Q: What does r2SCAN-D4//ωB97X-D3(BJ) give for the gas-phase dissociative electron attachment e⁻ + 1,3-C4F6 → CF2CFCFCF⁻ + F (parent molecule: hexafluoro-1,3-butadiene) (remark: not checked against measurements)?
A: The thermochemical threshold E$_{th}$(0 K) is 2.92 eV.

Task: estimate the r2SCAN-D4//ωB97X-D3(BJ) result for the gas-phase dissociative ionization e⁻ + AlMe2(CH2Ph) → AlMe2⁺ + CH2Ph + 2 e⁻ (remark: not checked against measurements).
Answer: thermochemical threshold E$_{th}$(0 K) 9.02 eV